DFT results

Q: What does RPBE at r2SCAN's lattice give for the Sn_Hf–N_O pair in monoclinic HfO2 (charge state +4, 3-fold coordinated O site, C1 symmetry)?
A: The ⟨d(N–O)⟩ over 2 O neighbors of the defect N is 1.377 Å.